DFT results

[PET-OMAD-S (machine-learned potential)] WO3 in Pm-3m, -1% biaxial strain in the (110) plane (remark: without LO-TO splitting): ω_max(Γ) = 624 cm^-1
[PET-MAD-S 1.6 (machine-learned potential)] ZrTaN2 in P-6m2 (remark: without LO-TO splitting): ω_max(Γ) = 696 cm^-1
[Tersoff (force field)] ordered Ge0.375Si0.625 in Amm2, -2% biaxial strain in the (100) plane (remark: without LO-TO splitting): ω_max(Γ) = 545 cm^-1
[r2SCAN meta-GGA] VCoSi in F-43m, +3% biaxial strain in the (001) plane, other dimensions held (remark: without LO-TO splitting): ω_max(Γ) = 351 cm^-1